{"formula": "amorphous phase of InGaZnO₄ (3 K/ps quench)", "case": "O atom (bonded to 1 In, 1 Ga and 1 Zn; to 1 In and 1 Ga without the defect; 2.62 Å from the defect) at an O vacancy holding two H (charge 0; as two H on metals; the missing O was bonded to 2 In, 1 Ga and 1 Zn; nearest metals Ga at 1.7 Å, Zn at 2.0 Å, In at 2.2 Å, In at 2.6 Å and Zn at 3.3 Å)", "xc": "LAK on r2SCAN geometries", "remark": "such values missed their lab check; a learned potential made the glass", "quadrupole coupling C_Q of ¹⁷O [MHz]": 3.65}